compound; space group; case; theory; remark; result
GdO₂; C2/m, #12; (010) slab, 5.8 Å thin film; GGA-PBEsol; -; surface energy γ 1.3 J/m²
Mg₃SnSe₄; I-42m, #121; -; r²SCAN; -; V/N 29 Å^3/atom
HfTiFeIr; F-43m, #216; (110) slab, 4.4 Å thin film; MS-PBEl; doubtful; WF 4.0 eV
Ni₆CuAl₅; C2/m, #12; -; r²SCAN; -; "cell parameter a 7.021 Å; unit cell dimension b 12.03 Å; cell parameter along the c axis 4.005 Å"
ordered In₀.₂Ga₀.₂Al₀.₆Sb; Imm2, #44; -; PET-OMat-S (machine-learned potential); without LO-TO splitting; highest phonon wavenumber at q = 0 (without LO–TO splitting) 321 1/cm
titanium trisulfide; Cmcm, #63; -; revTPSS; doubtful: it includes the strain energy of another functional's geometry; ΔH_f -1.0 eV/atom
Ta5Ti3C8; R3m; Nb substituting for Ta (site 3 of 5), 20% Nb; rev-vdW-DF2; -; density of states within about 0.4 eV of the Fermi energy 0.297 states/eV per atom
copper aluminum diselenide; P4₂/m, #84; neutral antisite Al on the Se sublattice (AlSe), supercell size: 32 atoms; r²SCAN; -; "net spin magnetic moment per cell 1 μB; highest spin magnetic moment among all atomic sites 0.085 μB"
Na₂PtTe₂; Cmc2₁, #36; P replacing Te (PTe) (5-fold site), 1-in-12 replacement; r²SCAN; -; "net spin magnetic moment per cell 1 μB; highest spin magnetic moment among all atomic sites 0.289 μB"
BaRuIrAs₂; I-4m2, #119; (100) slab, 8.2 Å thin film; GGA-PBEsol; -; WF 3.9 eV
Ti6V2FePt3N3; C2/m; -; r²SCAN; -; magnetic moment per atom 0.3 μ_B/atom
Cd4OF6; P42/nmc; H substituting for F (site 1 of 2), 1 in 24; r2SCAN+rVV10; -; energy of substitution 4.2 eV
Sr4GaSi3; Pmm2; Al substituting for Ga, 1 in 4; r2SCAN+rVV10; -; energy of substitution 0.5 eV
Heusler FeCo₂Ge; Fm-3m, #225; -; LDA; doubtful; near-E_F spin polarization -65.77 %
Zr₅Se₄; I4/m, #87; -; GGA-PBEsol; -; ΔH_f -1.2 eV/atom
ordered Sn₀.₃₇₅Ge₀.₆₂₅Se₀.₂₅Te₀.₇₅; Cm, #8; neutral missing Sn atom (VSn) (site 3 of 3), supercell size: 48 atoms; r²SCAN; -; "average outward displacement of the defect's nearest neighbors 0.086 Å; largest displacement of a host atom 0.393 Å"
BaPdZn₂; Cmcm, #63; -; HSE06; -; density of states within about 0.2 eV of the Fermi energy 0.395 states/eV per atom
TaRuFeAl; F-43m, #216; (110) slab, 12.7 Å thin film; GGA-PBEsol; -; WF 4.7 eV
Y₃Sc₇; C2/m, #12; -; GGA-PBEsol; -; incompressibility 49 GPa
ordered Cd₀.₄Zn₀.₆S₀.₂Se₀.₈; C2, #5; (100) slab, 4.6 Å thin film; GGA-PBEsol; -; electron affinity 4.8 eV
VMoSi; P-62m; (10-10) surface, 17.2 Å film; r²SCAN; -; density of states within about 0.2 eV of the Fermi energy 0.608 states/eV per atom
TiMoReS₆; Cm, #8; 2D form, layer count 1; r2SCAN+D3(BJ); -; ΔH_f -1.0 eV/atom
Sc₄TiAs₅; I4/m, #87; neutral missing Sc atom (VSc), relative to the pure elements, supercell of 40 atoms; N12; doubtful: it includes the strain energy of another functional's geometry; E_f 4.2 eV
Ti₂MoNi₉; P4/mmm, #123; neutral missing Ni atom (VNi) (site 1 of 4), relative to the pure elements, supercell of 48 atoms; HSE06; doubtful: it includes the strain energy of another functional's geometry; E_f 1.1 eV